Simulation summary

formula; system; functional; remark; result
Ge(100)-2×1:H, with a single H on every dimer atom; reaction Ge-H* + SiCl4 → Ge-SiCl3* + HCl, 1.28 nm² of surface per supercell; rev-vdW-DF2//r2SCAN+rVV10; r2SCAN+rVV10 missed its lab check on barriers; "ΔE‡ (from the adsorbed state) 1.59 eV; apparent barrier (transition state vs. separated reactants) 1.30 eV"
clean amorphous HfO2; "bis(ethylcyclopentadienyl)ruthenium adsorbed on a full inhibitor layer of aniline (bound by aniline → C6H6N* + H*; 1.7 per nm²), 1.19 nm² of surface per supercell"; ωB97M-V//r2SCAN+rVV10; "not checked against measurements; crowded by its periodic images; one patch of a glass that a learned potential made"; energy of molecular adsorption, with negative values meaning bound -1.18 eV
dried amorphous SiO2, with strained, exposed Si and 1.4 free OH per nm²; "reaction O-H* + Hf(NMe2)4 → O-Hf(NMe2)3* + HNMe2 (Hf(NMe2)4 = tetrakis(dimethylamido)hafnium) at a full inhibitor layer of aniline (bound by aniline → C6H6N* + H*; 1.4 per nm²), 1.45 nm² cell, gas at 10 Pa"; transition-state theory on r2SCAN+rVV10; "not checked against measurements; from a constrained structure, not a true saddle; one patch of a glass that a learned potential made; the slab has a lower form; with estimated vibrations"; "log10 of the site-normalised net rate (s⁻¹) at 150 °C, parallel reactions not considered 4.0; log10 of the site-normalised net rate (s⁻¹) at 250 °C, parallel reactions not considered 4.0; log10 of the site-normalised net rate (s⁻¹) at 350 °C, parallel reactions not considered 3.4"
pristine TiN(100); "reaction Ru(tmm)(CO)3 → Ru(tmm)(CO)2* + CO* (Ru(tmm)(CO)3 = tricarbonyl(trimethylenemethane)ruthenium) at a full inhibitor layer of isopropanol (bound by iPrOH → C3H7O* + ½ H2; 5.0 per nm²), 1.78 nm² of surface per supercell"; r2SCAN+rVV10; -; "Bader net atomic charge of the reacting Ti at the saddle point 1.86 e; Bader net atomic charge of the reacting Ru at the saddle point 0.85 e; Bader net atomic charge of the reacting C at the saddle point 1.18 e"
bare Ru(0001); "reaction Ta(NtBu)(NMe2)3 → C10H26N4Ta* + H* (by C-H scission; Ta(NtBu)(NMe2)3 = (tert-butylimido)tris(dimethylamido)tantalum) at a full inhibitor layer of butanethiol (bound by BuSH → C4H9S* + ½ H2; 5.7 per nm²), 1.57 nm² cell, gas at 10 Pa"; transition-state theory on r2SCAN+rVV10; "not checked against measurements; a surface atom is drawn up, over an unknown barrier; from a constrained structure, not a true saddle; the final products' energy is unknown; with estimated vibrations"; "log10 of the site-normalised net rate (s⁻¹) at 150 °C, parallel reactions not considered -61.0; log10 of the site-normalised net rate (s⁻¹) at 250 °C, parallel reactions not considered -50.7; log10 of the site-normalised net rate (s⁻¹) at 350 °C, parallel reactions not considered -43.7"
amorphous MoO3 surface bearing 4.1 OH groups per square nanometer, a model of the native oxide on Mo metal; "reaction C4H9S* + H2 → BuSH + H* at a full inhibitor layer of butanethiol (bound by BuSH + OH* → C4H9S* + H2O; 4.1 per nm²), at a gas pressure of 10 Pa, in a 1.46 nm² simulation cell"; transition-state theory on optB88-vdW//r2SCAN+rVV10; "r2SCAN+rVV10 missed its lab check on layers' densities and losses; a lower path may exist; one patch of a glass that a learned potential made; the loss may only thin the layer"; "log10 of the site-normalised net rate (s⁻¹) at 150 °C, parallel reactions not considered -13.7; log10 of the site-normalised net rate (s⁻¹) at 250 °C, parallel reactions not considered -10.5; log10 of the site-normalised net rate (s⁻¹) at 350 °C, parallel reactions not considered -8.4; log10 of the site-normalised net rate (s⁻¹) at 450 °C, parallel reactions not considered -6.9"
amorphous Ta2O5 with 4.7×10¹⁴ OH/cm²; "H2 adsorbed on a full inhibitor layer of ethanol (bound by EtOH + OH* → C2H5O* + H2O; 4.7 per nm²), 1.27 nm² of surface per supercell"; transition-state theory on ωB97M-V//r2SCAN+rVV10; "r2SCAN+rVV10 missed its lab check on layers' densities and losses; one patch of a glass that a learned potential made; the slab has a lower form"; "molecular desorption activation energy from the local Arrhenius slope at 250 °C 0.02 eV; log10(k_des/s⁻¹) for molecular desorption at 150 °C 12.5; log10(k_des/s⁻¹) for molecular desorption at 250 °C 12.5; log10(k_des/s⁻¹) for molecular desorption at 350 °C 12.6; log10(k_des/s⁻¹) for molecular desorption at 450 °C 12.5"
Si(100)-2×1 fully covered by H–Si–Si–NH2 dimers with the same orientation along the row; reaction Ru(tmm)(CO)3 → Ru(tmm)(CO)2* + CO (Ru(tmm)(CO)3 = tricarbonyl(trimethylenemethane)ruthenium), 1.18 nm² of surface per supercell; r2SCAN+rVV10; -; interatomic distance across the newly formed Ru–N bond in the relaxed product 2.24 Å
bare cubic TaN(100), distorted; "reaction C4H10O3P* + H2O → BuPO3H2 + OH* at a full inhibitor layer of butylphosphonic acid (bound by BuPO3H2 → PC4H10O3* + ½ H2; 5.2 per nm²), 1.54 nm² cell"; RPBE//r2SCAN+rVV10; "r2SCAN+rVV10 missed its lab check on layers' densities and losses; the ideal slab's distortion is peculiar to this cell; the reference surface relaxed to a lower form"; "ΔE‡ (from the adsorbed state) 1.15 eV; apparent barrier (transition state vs. separated reactants) 1.26 eV"
amorphous Si3N4 with 4.3 NH2 and 4.3 NH per 100 Å² of surface; "bis(ethylcyclopentadienyl)ruthenium adsorbed on a full inhibitor layer of pinacolborane (bound by HBpin + H* → BC6H12O2* + H2; 1.7 per nm²), 1.16 nm² of surface per supercell"; rev-vdW-DF2//r2SCAN+rVV10; "not checked against measurements; one patch of a glass that a learned potential made; the slab has a lower form"; energy of molecular adsorption, with negative values meaning bound -0.65 eV
bare Cu(111); "reaction [C6H6N]* + Hf(MeCp)2Me2 → Me* + [C6H6N]Hf(MeCp)2Me (Hf(MeCp)2Me2 = dimethylbis(methylcyclopentadienyl)hafnium) at a full inhibitor layer of aniline (bound by aniline → C6H6N* + ½ H2; 5.4 per nm²), 1.48 nm² cell, gas at 10 Pa"; transition-state theory on rev-vdW-DF2//r2SCAN+rVV10; "not checked against measurements; a surface atom is drawn up, over an unknown barrier; an inhibitor lifts off the surface, over an unknown barrier; an unconfirmed saddle; the separated products may be too high; with estimated vibrations"; "log10 of the site-normalised net rate (s⁻¹) at 150 °C, parallel reactions not considered -17.1; log10 of the site-normalised net rate (s⁻¹) at 250 °C, parallel reactions not considered -14.0; log10 of the site-normalised net rate (s⁻¹) at 350 °C, parallel reactions not considered -12.1"
Cu2O(100) with 5.6 bridging OH per nm² (a model of copper's native oxide), carrying the product of Mo(cht)(CO)3 → Mo(cht)(CO)2* + CO; reaction Mo(cht)(CO)2* + H2 → Mo(cht)(CO)2(H2) (which leaves the surface), 1.43 nm² cell; HSE06-D3(BJ)//r2SCAN+rVV10; "not checked against measurements; the reference surface relaxed to a lower form"; "ΔE‡ (from the adsorbed state) 0.90 eV; apparent barrier (transition state vs. separated reactants) 0.78 eV; energy of the adsorbed products relative to the separated reactants 0.25 eV; net reaction energy with reactants and products at infinite separation 1.17 eV; reaction energy for desorption of the gaseous product 0.93 eV"
bare Mo(110); "reaction [C7H15F3NSi]* + MoCl5 → Cl* + [C7H15F3NSi]MoCl4* at a full inhibitor layer of (dimethylamino)dimethyl(3,3,3-trifluoropropyl)silane (bound by SiMe2(C2H4CF3)(NMe2) → SiC7H15NF3* + ½ H2; 2.0 per nm²), 1.54 nm² cell, gas at 10 Pa"; transition-state theory on rev-vdW-DF2//r2SCAN+rVV10; "not checked against measurements; from a constrained structure, not a true saddle; the top may be a constrained point on the way into the layer; with estimated vibrations"; "log10 of the back-reaction rate constant in s⁻¹ at 400 °C -8.8; log10 of the reactive sticking probability at 400 °C 0.0"
a-TiO2 (4.1 OH/nm²) bearing O-Ru(EtCp)* formed by O-H* + Ru(EtCp)(NC4H4) → O-Ru(EtCp)* + C4H4NH; reaction Ru(EtCp)* + H2 → RuH(EtCp)* + H* (with that H on an atom that held the fragment), 1.46 nm² of surface per supercell; r2SCAN+rVV10; "not checked against measurements; one patch of a glass that a learned potential made"; "ΔE‡ (from the adsorbed state) 1.34 eV; apparent barrier (transition state vs. separated reactants) 1.05 eV"
amorphous WO3 with 4.1 OH per nm² (a model of tungsten's native oxide), carrying the product of O-H* + Ru(EtCp)(NC4H4) → O-Ru(EtCp)* + pyrrole; H2 adsorbed, 1.46 nm² of surface per supercell; rev-vdW-DF2//r2SCAN+rVV10; "not checked against measurements; includes a rearrangement of the surface; one patch of a glass that a learned potential made; the reference surface relaxed to a lower form"; energy of molecular adsorption, with negative values meaning bound -0.42 eV
clean Cu(111) vs. amorphous SiO2 with 4.1 OH/nm²; initial uptake of (1,3-cyclohexadiene)(methylcyclopentadienyl)iridium with no inhibitor, precursor supplied at 10 Pa; transition-state theory on r2SCAN+rVV10 (no better than guessing on published processes); "this method missed its lab check on sticking probabilities; first steps on ideal surfaces, not a film's selectivity; one patch of a glass that a learned potential made; the limits are for a further step that takes 1 s or no time; the slab has a lower form; this approach missed its lab check on selectivity"; "lower estimate of log10 of the relative uptake rate, Cu(111) vs. SiO2, at T = 150 °C -0.1; lower estimate of log10 of the relative uptake rate, Cu(111) vs. SiO2, at T = 250 °C 0.1; lower estimate of log10 of the relative uptake rate, Cu(111) vs. SiO2, at T = 350 °C 0.1; upper bound on log10 of the uptake-rate ratio, Cu(111) to SiO2, at 150 °C 1.8; upper bound on log10 of the uptake-rate ratio, Cu(111) to SiO2, at 250 °C 4.2; upper bound on log10 of the uptake-rate ratio, Cu(111) to SiO2, at 350 °C 5.6"
bare Ir(111); reaction Hf(NMe2)4 → Hf(NMe2)3* + NMe2* (Hf(NMe2)4 = tetrakis(dimethylamido)hafnium), 1.02 nm² cell; r2SCAN+rVV10; "crowded by its periodic images; the saddle may be that of another motion"; "dTS(Hf–N) of the bond cleaved in the reaction 3.55 Å; lower limit on the imaginary-mode wavenumber at the TS 215 cm^-1"
O-precovered W(110) (θ = 0.5 ML, threefold hollows, 2×1 structure); MoOCl4 adsorbed, at a gas pressure of 10 Pa, in a 1.13 nm² simulation cell; transition-state theory on rev-vdW-DF2//r2SCAN+rVV10; "not checked against measurements; a structure isn't fully relaxed; includes a rearrangement of the surface"; log10 of the equilibrium fractional coverage by the intact molecule at 250 °C, ignoring reactions 0.0
model Ru native oxide: disordered RuO2 overlayer on Ru(0001), 3.8 OH per nm²; reaction O-H* + MoO2Br2 → O-MoO2Br* + HBr, 1.57 nm² of surface per supercell; r2SCAN+rVV10; "this method missed its lab check on barriers; one patch of a glass that a learned potential made"; apparent barrier (transition state vs. separated reactants) -1.20 eV
amorphous Al2O3 with 7.2×10¹⁴ OH/cm²; reaction O-H* + SiH2Cl2 → O-SiH2Cl* + HCl, at a gas pressure of 10 Pa, in a 1.11 nm² simulation cell; transition-state theory on r2SCAN+rVV10; "this method missed its lab check on sticking probabilities; a lower path may exist; an adduct forms first, over the path's highest saddle; includes a surface proton's move; one patch of a glass that a learned potential made; other bonds change too; the saddle covers only part of the step; the slab has a lower form"; "log10 of the site-normalised net rate (s⁻¹) at 150 °C, parallel reactions not considered 3.5; log10 of the site-normalised net rate (s⁻¹) at 250 °C, parallel reactions not considered 2.7; log10 of the site-normalised net rate (s⁻¹) at 350 °C, parallel reactions not considered 2.3; log10 of the site-normalised net rate (s⁻¹) at 450 °C, parallel reactions not considered 1.9"
hydroxylated monoclinic ZrO2(-111), with 4.5 bridging OH per nm², carrying the product of Ru(dmbd)(CO)3 → Ru(dmbd)(CO)2* + CO; reaction Ru(dmbd)(CO)2* + H2 → Ru(dmbd)(CO)(H2)* + CO, 1.33 nm² of surface per supercell; rev-vdW-DF2//r2SCAN+rVV10; not checked against measurements; "ΔE‡ (from the adsorbed state) 1.77 eV; apparent barrier (transition state vs. separated reactants) 1.61 eV; energy of the adsorbed products relative to the separated reactants 1.30 eV; net reaction energy with reactants and products at infinite separation 1.37 eV; reaction energy for desorption of the gaseous product 0.07 eV"
hydroxylated hexagonal La2O3(0001) (10.0 OH/nm²); "reaction [C4H9S]* + Ru(tmm)(CO)3 → [C4H9S]Ru(tmm)(CO)2* + CO (Ru(tmm)(CO)3 = tricarbonyl(trimethylenemethane)ruthenium) at a full inhibitor layer of butanethiol (bound by BuSH + OH* → C4H9S* + H2O; 5.8 per nm²), at a gas pressure of 10 Pa, in a 1.20 nm² simulation cell"; transition-state theory on rev-vdW-DF2//r2SCAN+rVV10; "not checked against measurements; from a constrained structure, not a true saddle; the slab has a lower form; the surface has many forms, and lower ones may exist; with estimated vibrations"; base-10 logarithm of the unimolecular rate constant from the adsorbed state in s⁻¹ at 250 °C -48.9
bare WC(0001) with W termination; "reaction Hf(NMe2)4 → C8H23HfN4* + H* (by C-H scission; Hf(NMe2)4 = tetrakis(dimethylamido)hafnium) at a full inhibitor layer of (dimethylamino)trimethylsilane (bound by SiMe3(NMe2) → SiC4H12N* + CH3*; 1.1 per nm²), at a gas pressure of 10 Pa, in a 0.88 nm² simulation cell"; transition-state theory on r2SCAN+rVV10; "not checked against measurements; from a constrained structure, not a true saddle; with estimated vibrations"; "Arrhenius Ea of the reaction from the adsorbed state at 250 °C 0.48 eV; log10(A / s⁻¹) for the reaction from the adsorbed state at 250 °C 8.3; base-10 logarithm of the unimolecular rate constant from the adsorbed state in s⁻¹ at 250 °C 3.7; log10 of the reactive sticking probability at 250 °C -6.7"